When a Be–In defect pair (Be<sub>Ga</sub>–In<sub>Ga</sub>) in β-Ga<sub>2</sub>O<sub>3</sub> (charge +1, spin 1, on the Ga site with 4 O at a mean 1.84 Å and the Ga site with 6 O at a mean 2.00 Å, about C1 symmetry, nucleus: Ga with 4 O at 1.82 to 1.93 Å, 3.2 Å from the atom with the most spin) is calculated with r2SCAN on HSE06 geometries (remark: the isotropic part lacks core polarization; in a test radical the isotropic part was over 25% off the all-electron value), the ⁶⁹Ga isotropic hyperfine coupling is -32.6 MHz and the b(⁶⁹Ga) (axial hf term, A∥ = a + 2b) is 0.64 MHz. We ran HSE06 hybrid DFT on an In–F defect pair (In<sub>Ga</sub>–F<sub>i</sub>) in wurtzite GaN [P6<sub>3</sub>mc] (charge 0, spin 1/2, about C1 symmetry, nucleus: Ga with 4 N at 1.91 to 1.94 Å, 1.91 Å from the atom with the most spin) (remark: this charge is never the stable one; the isotropic part lacks core polarization) and found that its ⁶⁹Ga isotropic hyperfine coupling is -97.6 MHz and its b(⁶⁹Ga) (axial hf term, A∥ = a + 2b) is 4.19 MHz.